Simulation summary

When W$_{\mathrm{Y}}$ in hexagonal yttrium oxide (P$\bar{3}$m1) (1/18 substitution) is calculated with LDA, the net spin moment of the cell is 3.001 μB and the largest spin moment on one atom is 2.192 μB.
We ran WC on Sr$_{\mathrm{Rb}}$ in Cl5 Ni1 Rb2 (I4mm) (1/8 substitution) and found that its net spin moment of the cell is 5 μB and its largest spin moment on one atom is 1.082 μB.